Formula  Method  Remark  Result
Pt3Lu on top of a-Al2O3  r2SCAN  a learned potential made the glass  Φ_m of the separated electrode 4.08 eV; work of separation with slabs frozen at the interface geometry 1.65 J m-2
Al3Ga on top of a-HfSiO4  r2SCAN  a learned potential made the glass  Φ_m of the separated electrode 4.18 eV; work of separation with slabs frozen at the interface geometry 1.16 J m-2
Al3W on top of a-ZrO2  r2SCAN  a learned potential made the glass  Φ_m of the separated electrode 4.16 eV; work of separation with slabs frozen at the interface geometry 1.98 J m-2
InTc on top of a-HfO2  r2SCAN  a learned potential made the glass  Φ_m of the separated electrode 4.19 eV; work of separation with slabs frozen at the interface geometry 0.543 J m-2
Sr3Hf on amorphous HfO2  r2SCAN  a learned potential made the glass  Φ_m of the separated electrode 2.65 eV